PBEsol+DMFT gives CrKSeTe (R3m) a maximum PM-phase persistent d-shell moment of 3.382 μ_B and a largest instantaneous d-shell magnetic moment of 3.571 μ_B. PBEsol+DMFT predicts that a (110)-oriented surface of ZnRuZr2 (P4/mmm) (film 4.6 angstroms in thickness) has a maximum PM-phase persistent d-shell moment of 0.050 μ_B, a largest instantaneous d-shell magnetic moment of 1.512 μ_B and a mass enhancement factor of 1.022. PBEsol+DMFT predicts that RuOsP4 (P2/m) has a maximum PM-phase persistent d-shell moment of 0.039 μ_B and a largest instantaneous d-shell magnetic moment of 1.369 μ_B. PBEsol+DMFT gives AlCr4Te8 (F-43m) a maximum PM-phase persistent d-shell moment of 3.369 μ_B and a largest instantaneous d-shell magnetic moment of 3.582 μ_B. PBEsol+DMFT gives Mo4S3SeTe4 (P3m1) a maximum PM-phase persistent d-shell moment of 0.095 μ_B and a largest instantaneous d-shell magnetic moment of 1.771 μ_B. PBEsol+DMFT gives SnNbS3Se (Pm) a maximum PM-phase persistent d-shell moment of 0.206 μ_B, a largest instantaneous d-shell magnetic moment of 1.678 μ_B and a mass enhancement factor of 1.125. PBEsol+DMFT gives CoFe5 (P2/m) a maximum PM-phase persistent d-shell moment of 2.143 μ_B and a largest instantaneous d-shell magnetic moment of 2.532 μ_B. PBEsol+DMFT predicts that a (101)-oriented surface of NbSiSb (P4/nmm) (film 6.6 angstroms in thickness) has a maximum PM-phase persistent d-shell moment of 0.496 μ_B, a largest instantaneous d-shell magnetic moment of 1.807 μ_B and a mass enhancement factor of 1.356. PBEsol+DMFT predicts that a neutral Ru vacancy in Ti2RuRh (Fm-3m) (32-atom cell) has a maximum PM-phase persistent d-shell moment of 0.137 μ_B and a largest instantaneous d-shell magnetic moment of 1.584 μ_B. PBEsol+DMFT predicts that the (10-10) surface of Fe5Si (P-3m1) (6.8 Å film) has a maximum PM-phase persistent d-shell moment of 2.388 μ_B and a largest instantaneous d-shell magnetic moment of 2.656 μ_B. PBEsol+DMFT predicts that Mg4FeRh5 (P4/mmm) has a maximum PM-phase persistent d-shell moment of 2.836 μ_B and a largest instantaneous d-shell magnetic moment of 2.990 μ_B. PBEsol+DMFT predicts that GaCoRuV (P4mm) has a maximum PM-phase persistent d-shell moment of 0.480 μ_B and a largest instantaneous d-shell magnetic moment of 1.821 μ_B. PBEsol+DMFT gives Ga2Mn2Si (P-3m1) a maximum PM-phase persistent d-shell moment of 1.701 μ_B, a largest instantaneous d-shell magnetic moment of 2.489 μ_B and a mass enhancement factor of 3.730. PBEsol+DMFT predicts that Ir2FeMg (Fm-3m) has a maximum PM-phase persistent d-shell moment of 2.802 μ_B and a largest instantaneous d-shell magnetic moment of 2.978 μ_B. PBEsol+DMFT gives an arsenic-for-phosphorus substitution (AsP) in FePO4 (iron(III) phosphate) (C2) (site fraction 1/4) a maximum PM-phase persistent d-shell moment of 4.696 μ_B and a largest instantaneous d-shell magnetic moment of 4.724 μ_B. PBEsol+DMFT gives a phosphorus-for-oxygen substitution (PO) in H2MnOCl2 (Pnma) (x_P = 25%) a maximum PM-phase persistent d-shell moment of 4.871 μ_B and a largest instantaneous d-shell magnetic moment of 4.883 μ_B. PBEsol+DMFT predicts that Co2AuS4 (I41/amd) has a maximum PM-phase persistent d-shell moment of 0.058 μ_B and a largest instantaneous d-shell magnetic moment of 1.318 μ_B. PBEsol+DMFT predicts that Ru2SrBaO6 (P63/mmc) has a maximum PM-phase persistent d-shell moment of 0.710 μ_B, a largest instantaneous d-shell magnetic moment of 1.666 μ_B and a mass enhancement factor of 1.791. PBEsol+DMFT gives a (110)-oriented surface of MnAl (manganese aluminum) (Pm-3m) (film 18.5 angstroms in thickness) a maximum PM-phase persistent d-shell moment of 3.496 μ_B and a largest instantaneous d-shell magnetic moment of 3.633 μ_B. PBEsol+DMFT gives Mn3LaGe2 (P63/mmc) a maximum PM-phase persistent d-shell moment of 3.559 μ_B and a largest instantaneous d-shell magnetic moment of 3.714 μ_B. PBEsol+DMFT gives Ni4BaO8 (R-3m) a maximum PM-phase persistent d-shell moment of 1.590 μ_B and a largest instantaneous d-shell magnetic moment of 1.713 μ_B. PBEsol+DMFT predicts that a gold-for-titanium substitution (AuTi) in anti-CdI2-type dititanium oxide (x_Au = 25%) has a maximum PM-phase persistent d-shell moment of 0.288 μ_B and a largest instantaneous d-shell magnetic moment of 1.660 μ_B. PBEsol+DMFT gives Nb2Ti2C3 (C2/m) a maximum PM-phase persistent d-shell moment of 0.050 μ_B, a largest instantaneous d-shell magnetic moment of 1.676 μ_B and a mass enhancement factor of 1.083. PBEsol+DMFT predicts that a copper-for-nickel substitution (CuNi) (5-fold site) in Ni3CoY2As4 (C222) (site fraction 1/9) has a maximum PM-phase persistent d-shell moment of 0.629 μ_B and a largest instantaneous d-shell magnetic moment of 1.478 μ_B. PBEsol+DMFT predicts that HfCo2Si2 (I4/mmm) has a maximum PM-phase persistent d-shell moment of 0.124 μ_B and a largest instantaneous d-shell magnetic moment of 1.345 μ_B. PBEsol+DMFT gives a (100)-oriented surface of FeKAs (P4/nmm) (film 5.8 angstroms in thickness) a maximum PM-phase persistent d-shell moment of 2.066 μ_B and a largest instantaneous d-shell magnetic moment of 2.435 μ_B. PBEsol+DMFT gives HgCuF5 (C2/m) a maximum PM-phase persistent d-shell moment of 1.828 μ_B and a largest instantaneous d-shell magnetic moment of 1.869 μ_B. PBEsol+DMFT predicts that Ni3Zr2Hf2As8 (P-4m2) has a maximum PM-phase persistent d-shell moment of 0.047 μ_B and a largest instantaneous d-shell magnetic moment of 0.970 μ_B. PBEsol+DMFT gives a chlorine-for-oxygen substitution (ClO) (next to 3 Ir) in Ir3TiO8 (R-3) (site fraction 1/16) a maximum PM-phase persistent d-shell moment of 0.050 μ_B and a largest instantaneous d-shell magnetic moment of 1.151 μ_B. PBEsol+DMFT predicts that a cobalt-for-platinum substitution (CoPt) (site 3 of 4) in In2Pt9W (P4/mmm) (site fraction 1/18) has a maximum PM-phase persistent d-shell moment of 1.411 μ_B and a largest instantaneous d-shell magnetic moment of 1.770 μ_B. PBEsol+DMFT predicts that TaNb2Ge6 (C222) has a maximum PM-phase persistent d-shell moment of 0.097 μ_B, a largest instantaneous d-shell magnetic moment of 1.726 μ_B and a mass enhancement factor of 1.050. PBEsol+DMFT gives the (101) surface of FeRh2Al3 (P4/mmm) (8.3 Å film) a maximum PM-phase persistent d-shell moment of 1.221 μ_B, a largest instantaneous d-shell magnetic moment of 2.012 μ_B and a mass enhancement factor of 2.305.